[HSE06 hybrid DFT] RhIn2, (10-10) film, about 13 Å thick, with Al for the outermost In: work function = 4.36 eV